Simulation summary

Formula  Space group  Case  Functional  Workfunction [eV]
(100) Sc2Mo3Ge4 surface  Pnma  2 Sc termination above Ge  r²SCAN  3.70
SrCu3Ru4O12  Im-3  (100) surface, ending in 2 O over 2 O and 4 Ru  r²SCAN  4.87
(10-10) DyCuSi surface  P6_3/mmc  half a plane of Dy termination above CuSi  r²SCAN  2.27
(101) Sr2IrO4 surface  I4/mmm  O termination above Sr  r²SCAN  3.83
(10-10) Ti3Rh2In3 surface  P-62m  half a plane of TiIn termination above In  r²SCAN  4.27
(001) BaAu2Al surface  Pnma  Au termination above Al  r²SCAN  3.08
(10-11) TlMo6O17 surface  P-3m1  TlO2 termination above Mo  r²SCAN  5.15
TiMnSi2  Pbam  (010) surface, ending in 2 Mn over 2 Ti  r²SCAN  3.77
(101) Fe4AlSi3 surface  P4/mmm  half a plane of Fe termination above 2 Si, 2 Fe and AlSi  r²SCAN  4.68
(10-10) Sr2PtGa3 surface  P-6m2  Ga (out of PtGa) termination above half a plane of Ga and 2 Sr  r²SCAN  3.56
(0001) CaAgAu2Ga2 surface  P-3m1  half a plane of Ag termination above AuGa  r²SCAN  4.23
(001) Sc3NiSi3 surface  C2/m  ScSi termination above Sc  r²SCAN  3.60
Bi3Te4  R-3m  (0001) surface, ending in Te over Bi  r2SCAN+rVV10  4.43
(0001) ScAuGe surface  P6_3mc  half a plane of Sc termination above Au  r²SCAN  2.50
(211) Y12Ni6Pb surface  Im-3  Y termination above half a plane of Y and Ni  r²SCAN  3.05
GdTl  P4/mmm  (100) surface, ending in Gd over Tl  r²SCAN  2.86